DFT results

Formula & Space group & Case & Functional & On-site force constant (stiffest axis, with all other atoms held) [eV/Å²] & On-site force constant (middle axis, with all other atoms held) [eV/Å²] & On-site force constant (softest axis, with all other atoms held) [eV/Å²] \\
\hline
alpha-Al2O3 & R-3c & Mg on Al's site, charge -1, C3 symmetry, atom: the defect's Mg, with 6 O as neighbours & DFT (r2SCAN) & 18.0 & 17.9 & 14.3 \\
monoclinic ZrO$_2$ & - & N dopant on an O site, charge +2, at a 3-fold site of O, C1 symmetry, atom: the defect's N, with 1 O and 2 Zr as neighbours & DFT (r2SCAN) & 30.8 & 16.4 & 5.54 \\